Calculated properties

formula	case	functional	remark	result
amorphous SiO2 with a surface OH density of 4.1 nm⁻²	Cl atom (in Cl2Si; bonded to Si; one of 2 alike) of reacted SiCl2 (inserted into a surface Si-O bond), areal coverage of 0.69 per square nanometer	r2SCAN+rVV10	one small patch, and a learned potential made the glass; the surface is metastable, as it has a lower form; other products may be lower	d(Cl–Si) 2.05 Å; height along the surface normal, measured from the adsorbate-free slab's topmost heavy atom -0.3 Å
Ru(0001) with a quarter monolayer of atomic oxygen adsorbed at hcp hollows in a (2×2) arrangement	Cl atom (bonded to Si; one of 3 alike) of intact adsorbed SiCl4, areal coverage of 0.99 per square nanometer	r2SCAN+rVV10	at best metastable, as a reacted form is lower	d(Cl–Si) 2.01 Å; height along the surface normal, measured from the adsorbate-free slab's topmost heavy atom 2.6 Å
fluorine-passivated Si(100)-2×1 surface with a single F on every dimer atom	Cl atom (bonded to Si of the surface) of reacted BCl3 (split into BCl2F (with F from the slab, with no bond to the surface) and Cl (on Si)), areal coverage of 0.85 per square nanometer	r2SCAN+rVV10	other products may be lower	adsorbate–surface Cl–Si bond length 2.06 Å; height along the surface normal, measured from the adsorbate-free slab's topmost heavy atom 0.4 Å
bare (010) surface of NiSi (space group Pnma, b < a and b < c)	Cl atom (bonded to Si of the surface) of reacted SiMe2Cl2 (split into C2H6ClSi (on Ni and Si) and Cl (on Si)), areal coverage of 0.89 per square nanometer	r2SCAN+rVV10	the thin slab distorts; the surface is metastable, as it has a lower form; other products may be lower	adsorbate–surface Cl–Si bond length 2.11 Å; height along the surface normal, measured from the adsorbate-free slab's topmost heavy atom 2.0 Å
Ir(111)-(2×2) with 0.25 ML of O in fcc sites	Cl atom (in ClSi; bonded to Si) of reacted SiH3Cl (split into ClSi (on Ir and O), 2 × H (on Ir) and OH (with O from the slab, with no bond to the surface)), areal coverage of 0.98 per square nanometer	r2SCAN+rVV10	other products may be lower	d(Cl–Si) 2.04 Å; height along the surface normal, measured from the adsorbate-free slab's topmost heavy atom 2.2 Å